crystal; symmetry; functional; bulk modulus [GPa]
TiNiRh2; P4/mmm; r2SCAN; 230
FeNi9Ge2; P4/mmm; r2SCAN; 212